At the hybrid DFT (HSE06) level, Ti3Ni4Ge2SnSi (Imm2, orthorhombic) shows a calculated Eg of 0.0 eV.